Simulation summary

Task: estimate the r2SCAN result for an O atom (bonded to 1 Ga and 2 Zn; 2.88 Å from the defect) at interstitial H (charge -1; as a hydroxyl; nearest metals Ga at 2.4 Å, Ga at 2.5 Å, Zn at 2.5 Å, Zn at 3.2 Å and In at 3.4 Å) in a-InGaZnO4 (low density, 4.75 g/cc) (remark: such values missed their lab check; a learned potential made the glass; metals trap two of the electrons, and in HSE06 such forms are almost never as stable as charge +1; includes a lasting rearrangement of the glass).
Answer: quadrupole coupling C_Q of ¹⁷O 5.14 MHz and field-gradient asymmetry η 0.66